second transition state in the aqueous oxidation of the Si-H bond of SiH-H on an edge of a ten-atom cage cut from silicon and capped with H, as on a (100) face (a cluster model of silicon) by peracetic acid, 3 further explicit waters, etchant at 1 mol/L, multistep oxidation; at this point: H-O forms, Si-H breaks, O-O breaks and H transfer by ωB97M-V/SMD//B3LYP-D4 → Wiberg bond index of the Si–H bond to the leaving group 0.66, central Si atomic charge (IAO) 0.57 e, q$_{IAO}$(leaving H) -0.11 e
a-InGaZnO$_4$ (low density, 5.53 g/cc), Ga atom (neighbours O at 1.81, 1.84, 1.89 and 1.91 Å; nearest metal Ga at 3.01 Å; 6.8 Å from the defect) at an O vacancy holding one H (charge 0; as H on metal; the missing O was bonded to 1 In and 2 Ga; nearest metals Ga at 1.6 Å, In at 2.1 Å, Ga at 2.4 Å, In at 3.5 Å and Zn at 3.5 Å) by HSE06 on r2SCAN geometries (remark: a learned potential made the glass; this form is never the stable one in HSE06) → integrated s spin density within the atom's PAW sphere 0.002 electrons, l = 1 projected spin population in the atom's PAW augmentation sphere 0.003 electrons, local d spin magnetization in the PAW sphere 0.002 electrons
gas-phase reaction e + Hf(NCO)$_4$ → NCO⁺ + Hf(NCO)$_3$ + 2e by PBE0-D3(BJ)//ωB97X-D3(BJ) (remark: not checked against measurements) → minimum energy thermochemically required for the reaction at 0 K 17.22 eV
Mo$_2$C in #60, vacancy-mediated Co diffusion, on Mo's site, paired with a vacancy of Mo, axes a < c < b by optB86b-vdW on r2SCAN geometries (remark: the same calculation in r2SCAN missed its lab check; a lower path may be missing) → activation energy for diffusion with a frozen-in vacancy concentration 2.14 eV
polar orthorhombic ZrO$_2$ (space group Pca2_1) with 12.5% of the cations replaced by Gd and 12.5% by Ta, stress-free, one quasi-random Zr24Gd4Ta4O64 cell, uniform polarization reversal with oxygen crossing the cation planes, through Pbcm by HSE06 on r2SCAN+rVV10 geometries (remark: 4f levels left out) → calculated band gap (at the transition state) 5.03 eV
the hcp Ti(0001) / hcp Ru(0001) junction, listed from the bottom up, matched at 13:16 surface cells, strained by up to 1.1%, each crystal's close-packed rows turned from the last one's by 14° by r²SCAN (remark: an idealized interface) → interlayer distance between the lower Ti and the upper Ru 2.16 Å, minimum Ti-Ru distance between the bottom Ti layer and the top Ru layer 2.31 Å
gas-phase ion-pair formation e⁻ + SbH2(OiPr) → SbH2⁻ + OiPr⁺ (rearranged) + e⁻ by B2GP-PLYP-D3(BJ)//ωB97X-D3(BJ) (remark: not checked against measurements) → minimum energy thermochemically required for the reaction at 0 K 7.16 eV
a free-standing (111) film of 5 cation layers cut from polar orthorhombic (Pca21) Hf0.5Zr0.5O2, polar axis c, Hf and Zr in alternate planes, with 1 × (F⁻ added on the positive face and H⁺ added on the negative face) per 45 Å² cell by PBEsol on r2SCAN+rVV10 geometries (remark: not checked against measurements) → surface energy (mean of both faces, relative to the crystal and free HF at 0 K) 0.89 J m⁻², energy measured from the monoclinic (P21/c) bulk and a reservoir of free HF at 0 K 306.8 meV per cation, E(parent bulk) − E(monoclinic P21/c bulk) 55.2 meV per cation, formation energy per pair of surface charges from the clean film and HF (negative when energetically favoured) -2.619 eV